Simulation summary

| Compound | Symmetry | Method | Formation energy [eV per atom] |
|---|---|---|---|
| BaSr2Ca2O5 | C2/m | SevenNet-0 (machine-learned potential) | -2.8 |
| SrCa5Te6 | C2/m | r²SCAN | -1.9 |
| Cd$_2$ZnHgTe$_4$ | Pm | PET-OMat-S (machine-learned potential) | -0.4 |
| CoGe | Pnma | PET-OMat-S (machine-learned potential) | -0.2 |